Calculated properties

Calculations on Cu2 O4 Sc1 Tl1 in P-6m2 (2:2 superlattice) with DFT (r2SCAN) yield a density of states within about 0.4 eV of the Fermi level of 0.359 states/eV per atom.